crystal, symmetry, case, theory, remark, result
Ag3Sn, I4/mmm, "(100) surface, 6.3 Å film", HSE06, -, density of states within about 0.2 eV of the Fermi level 0.336 states/eV per atom
Ca₂NiCuSn₄(0 1 0) slab, "Amm2, #38", 10.9 Å thick film, BEEF-vdW, -, density of states within about 0.2 eV of the Fermi level 0.480 states/eV per atom
SrCaPdGa, "Amm2, #38", -, r2SCAN+SOC, -, density of states within about 0.2 eV of the Fermi level 0.562 states/eV per atom; mean Fermi velocity 4.934 10⁵ m/s
Y₂ZnIn, -, "thin film exposing the (110) face, approx. thickness 10 Å, Sn instead of the outermost In", PBEsol, -, density of states within about 0.2 eV of the Fermi level 0.638 states/eV per atom
SrMg₄(1 1 0) slab, "I4/m, #87", 10.2 Å thick film, HISS, -, density of states within about 0.2 eV of the Fermi level 0.649 states/eV per atom
NbNi2Te2Se, P21/m, "sheet, 2 layers", r2SCAN+rVV10, -, density of states within about 0.2 eV of the Fermi level 0.436 states/eV per atom
Y₂CuAs₂(112̄0) slab, "P6₃/mmc, #194", 4.1 Å thick film, LDA, -, density of states within about 0.2 eV of the Fermi level 0.633 states/eV per atom
Ti₄Nb₄Zn(1 0 0) slab, "I4/mmm, #139", 9.4 Å thick film, r2SCAN+rVV10, -, density of states within about 0.2 eV of the Fermi level 1.246 states/eV per atom
TaAu₂Cu, "P4mm, #99", -, MS-PBEl, -, density of states within about 0.2 eV of the Fermi level 0.614 states/eV per atom; mean Fermi velocity 4.788 10⁵ m/s
CaNiAsN(1 0 0) slab, "P4/nmm, #129", 3.7 Å thick film, rVV10, -, density of states within about 0.2 eV of the Fermi level 0.184 states/eV per atom
CoPt(101̄0) slab, "P3̄m1, #164", 6.9 Å thick film, r2SCAN, "doubtful: the cells may differ in a second way, such as a distortion that only some of them made, so their differences needn't come from the stated change", density of states within about 0.2 eV of the Fermi level 0.858 states/eV per atom; spin polarisation near the Fermi level -56.18 %; largest spin moment on one atom 2.152 μB
Co2Pt3Cu, P4/mmm, -, PBEsol, -, density of states within about 0.2 eV of the Fermi level 0.871 states/eV per atom; spin polarisation near the Fermi level -52.53 %; shear modulus (Hill average) 108.2 GPa; Young's modulus (Hill average) 282.6 GPa; elastic constant C11 438.8 GPa; elastic constant C12 115.5 GPa
Mg₂Pd₄In₃, "P3̄m1, #164", -, r2SCAN+SOC, -, density of states within about 0.2 eV of the Fermi level 0.359 states/eV per atom
Fe₃CoPt₄(1 1 0) slab, "P4/mmm, #123", 3.8 Å thick film, PBEsol, -, density of states within about 0.2 eV of the Fermi level 1.052 states/eV per atom; spin polarisation near the Fermi level -57.46 %; largest spin moment on one atom 3.108 μB
Rh₃NiB₂(1 0 0) slab, "C2/m, #12", 16.4 Å thick film, N12, -, density of states within about 0.2 eV of the Fermi level 0.793 states/eV per atom
Y₂SnC, "P6₃/mmc, #194", -, r2SCAN, -, density of states within about 0.2 eV of the Fermi level 0.295 states/eV per atom
SrInAlGe₂, "P3m1, #156", -, optB88-vdW, -, density of states within about 0.2 eV of the Fermi level 0.120 states/eV per atom
Ta₂WMn(1 1 0) slab, "P4/mmm, #123", 11.0 Å thick film, WC, -, density of states within about 0.2 eV of the Fermi level 0.866 states/eV per atom
CaLa₂Ni₄Ga₂(0 1 0) slab, "C2/m, #12", 4.1 Å thick film, r2SCAN, -, density of states within about 0.2 eV of the Fermi level 0.599 states/eV per atom
Sc₂SbSe(0 0 1) slab, "Pmmn, #59", 6.9 Å thick film, r2SCAN, -, density of states within about 0.2 eV of the Fermi level 0.509 states/eV per atom
TiMoC(112̄0) slab, "R3m, #160", 4.5 Å thick film, PBEsol, -, density of states within about 0.2 eV of the Fermi level 1.173 states/eV per atom
MgRh₂Bi₄, "R3̄m, #166", -, r2SCAN, -, density of states within about 0.2 eV of the Fermi level 0.460 states/eV per atom
Ti₂Rh(0 0 1) slab, "Cmcm, #63", 10.9 Å thick film, r2SCAN+D3(BJ)-ATM, -, density of states within about 0.2 eV of the Fermi level 1.068 states/eV per atom
Pt₂Pd₇(101̄0) slab, "P6̄2m, #189", 13.1 Å thick film, r2SCAN, -, density of states within about 0.2 eV of the Fermi level 1.930 states/eV per atom